Simulation summary

| crystal | case | functional | remark | l = 0 component of the spin population in the atom's PAW augmentation sphere [electrons] | atomic p spin population (PAW sphere) [electrons] | n_d↑ − n_d↓ in the atom's PAW sphere [electrons] |
|---|---|---|---|---|---|---|
| amorphous InGaZnO4 quenched at 3 K/ps | In atom (neighbours O at 2.19, 2.20, 2.22, 2.24 and 2.32 Å; nearest metal Zn at 3.05 Å; 1.97 Å from the defect) with the most spin in its sphere at an O vacancy (charge +1; the missing O was bonded to 2 In and 1 Ga; nearest metals In at 2.0 Å, Ga at 2.0 Å, In at 2.1 Å, Ga at 3.3 Å and Zn at 3.5 Å) | LAK on r2SCAN geometries | a learned potential made the glass; it may ionize in a larger cell; this form is never the stable one in HSE06 | 0.119 | 0.067 | 0.002 |
| Ga2O3 in the amorphous phase | Ga atom (neighbours O at 1.82, 1.89 and 1.92 Å; nearest metal Ga at 3.10 Å; 1.92 Å from the defect) with the most spin in its sphere at an O vacancy (charge +1; the missing O was bonded to 3 Ga; nearest metals Ga at 1.9 Å, Ga at 2.0 Å, Ga at 2.2 Å, Ga at 3.1 Å and Ga at 3.3 Å) | LAK on r2SCAN geometries | a learned potential made the glass; this form is never the stable one in HSE06 | 0.139 | 0.111 | 0.005 |